Calculated properties

Cl adsorption on bare β-Si3N4(0001), adsorbate surface density 0.67 × 10¹⁸ m⁻² | r2SCAN+rVV10 (remark: the surface is metastable, as it has a lower form) | surface deformation energy 1.07 eV | interaction energy of the deformed adsorbate and surface -4.38 eV | ΔE_c,nl on adsorption (nonlocal dispersion term) -0.12 eV | adsorption ΔZPE 0.04 eV | top harmonic vibrational wavenumber of the adsorbate 628 cm^-1
1,3-dimethylimidazol-2-ylidene adsorbed on hydroxylated α-Al2O3(0001), with 15.3 bridging OH per nm², molecular adsorbate, areal density 0.73 nm⁻² | r2SCAN+rVV10 | surface deformation energy 0.18 eV | deformation energy of the adsorbate 0.03 eV | interaction energy of the deformed adsorbate and surface -1.12 eV | ΔE_c,nl on adsorption (nonlocal dispersion term) -0.31 eV
adsorbed CH4 on bare Mo(110), molecular adsorbate, areal density 0.89 nm⁻² | r2SCAN+rVV10 | surface deformation energy 0.03 eV | deformation energy of the adsorbate 0.01 eV | interaction energy of the deformed adsorbate and surface -0.22 eV | ΔE_c,nl on adsorption (nonlocal dispersion term) -0.15 eV | adsorption ΔZPE 0.01 eV | top harmonic vibrational wavenumber of the adsorbate 3156 cm^-1
NO2 adsorbed on α-cristobalite SiO2(101) with 4.9 single silanols per nm², coverage 0.61 per nm², intact | r2SCAN+rVV10 | surface deformation energy 0.06 eV | deformation energy of the adsorbate 0.00 eV | interaction energy of the deformed adsorbate and surface -0.33 eV | ΔE_c,nl on adsorption (nonlocal dispersion term) -0.13 eV | adsorption ΔZPE 0.03 eV | top harmonic vibrational wavenumber of the adsorbate 1695 cm^-1
ZrCl4 adsorbed on Si0.5Ge0.5(100) terminated by OH at every dimer Si and H at every dimer Ge, on alternating sides of the row, molecular adsorbate, areal density 0.82 nm⁻² | r2SCAN+rVV10 (remark: one random arrangement of the alloy) | surface deformation energy 0.16 eV | deformation energy of the adsorbate 0.33 eV | interaction energy of the deformed adsorbate and surface -1.70 eV | ΔE_c,nl on adsorption (nonlocal dispersion term) -0.39 eV | adsorption ΔZPE 0.02 eV | top harmonic vibrational wavenumber of the adsorbate 397 cm^-1
AlEt3 adsorbed on bare TiN(100), coverage 0.86 per nm², intact | r2SCAN+rVV10 | surface deformation energy 0.23 eV | deformation energy of the adsorbate 0.92 eV | interaction energy of the deformed adsorbate and surface -3.46 eV | ΔE_c,nl on adsorption (nonlocal dispersion term) -0.71 eV
Ta(NtBu)(NEt2)3 adsorbed on bare InP(110), molecular adsorbate, areal density 0.51 nm⁻² | r2SCAN+rVV10 | surface deformation energy 0.32 eV | deformation energy of the adsorbate 0.70 eV | interaction energy of the deformed adsorbate and surface -2.58 eV | ΔE_c,nl on adsorption (nonlocal dispersion term) -0.99 eV
nitrogen atom bound to the bare aluminum(111) surface, adsorbate surface density 0.91 × 10¹⁸ m⁻² | r2SCAN+rVV10 | surface deformation energy 0.13 eV | interaction energy of the deformed adsorbate and surface -6.43 eV | ΔE_c,nl on adsorption (nonlocal dispersion term) -0.07 eV | adsorption ΔZPE 0.10 eV | top harmonic vibrational wavenumber of the adsorbate 719 cm^-1